DFT results

| formula | space group | system | theory | remark | result |
|---|---|---|---|---|---|
| KNaPdSe2 | Cmc21 | Ag substituting for Pd, 1 in 6 | LDA | doubtful: it includes the strain energy of another functional's geometry | substitutional energy 1.0 eV |
| rhombohedral Hf3SSe2Te3 | R3 | ultrathin sheet, 2 layers | HSE06+D3(BJ) | - | conduction band minimum below the vacuum level 4.6 eV |